DFT results

We ran r2SCAN+rVV10 on a free-standing (011) film of 8 cation layers cut from polar orthorhombic (Pca21) HfO2 (polar axis c, at +3% biaxial strain, with 1 × (OH⁻ added on the positive face and H⁺ added on the negative face) per 39 Å² cell) (remark: not checked against measurements) and found that its surface energy (mean of both faces, relative to the equally strained crystal and free H2O at 0 K) is 1.49 J/m2, its energy relative to the bulk monoclinic (P21/c) phase without strain and free H2O at 0 K is 571.0 meV per cation and its energy of the equally strained crystal that it was cut from relative to the bulk monoclinic (P21/c) phase without strain is 113.9 meV per cation.